Q: What does diffusion Monte Carlo on cohesion (with LDA's fixed nodes) give for Mg3TeO6 (R-3)?
A: The cohesive energy by diffusion Monte Carlo is 4.57 eV per atom.